{"compound": "Ir₇Ru₆U₄", "space_group": "C2/m", "method": "r²SCAN", "volume [Å^3/atom]": 16.0}
{"compound": "calcium silicon nitride (CaSiN₂)", "space_group": "Pna2₁", "method": "r²SCAN", "formation energy from the elements [eV/atom]": -1.43}
{"compound": "AlIn₆IrO₈Si", "space_group": "F4̄3m", "method": "GGA-PBE", "formation energy from the elements [eV/atom]": -1.63}
{"compound": "RbSr₂Tl", "space_group": "Fm3̄m", "method": "r²SCAN", "net spin moment [μB per atom]": 0.00}
{"compound": "MgO₄V₂", "space_group": "I4₁/amd", "method": "r²SCAN", "J_s [T]": 0.00, "energy by which FM order is favored over the best competing order [meV per magnetic atom]": -33}
{"compound": "AuSiAs", "space_group": "Cc", "method": "r²SCAN+rVV10", "formation energy from the elements [eV/atom]": -0.16}
{"compound": "Cl₄I₆O₇S₂", "space_group": "P1", "method": "r²SCAN+D4", "net spin moment [μB per atom]": 0.00}
{"compound": "scandium bromide (ScBr₃)", "space_group": "C2/c", "method": "r²SCAN+rVV10", "formation energy from the elements [eV/atom]": -1.90, "observed": "ScBr3 (R-3): formation enthalpy -743.1 kJ/mol (298 K)"}
{"compound": "Cl₃INa₂", "space_group": "R3̄m", "method": "HSE", "calculated smallest direct gap [eV]": 2.38}
{"compound": "Na2CuPO4", "space_group": "Pc", "system": "element: Na", "method": "r²SCAN", "avg. E_bind of Na in the lattice [eV/atom]": 3.48, "average open-circuit voltage (OCV) for full sodium removal [V]": 3.48, "volume expansion on Na insertion, relative to the empty host [%]": 36.7, "energy above the convex hull of competing phases for the host emptied of all sodium [meV atom⁻¹]": 189, "theoretical specific energy as a cathode material for sodium batteries [Wh/kg]": 911}
{"compound": "VPS3", "space_group": "Cmc21", "method": "r²SCAN", "highest magnetic moment on any atom [μ_B]": 2.25, "J_s [T]": 0.00, "energy by which FM order is favored over the best competing order [meV per magnetic atom]": -265}
{"compound": "Li2PaF7", "space_group": "R3m", "method": "r²SCAN", "volume [Å^3/atom]": 20.1}
{"compound": "LaMn₃Ni₃", "space_group": "P6₃/mmc", "method": "r²SCAN", "formation energy from the elements [eV/atom]": -0.17}
{"compound": "Ag₄O₈Zr₃", "space_group": "R3̄m", "method": "GGA-PBE", "formation energy from the elements [eV/atom]": -1.97}
{"compound": "F₂FeOTl", "space_group": "Imma", "method": "r²SCAN+U", "formation energy from the elements [eV/atom]": -1.98}
{"compound": "Zr₂CH", "space_group": "P3m1", "method": "r²SCAN", "G [GPa]": 87, "Young's modulus [GPa]": 219}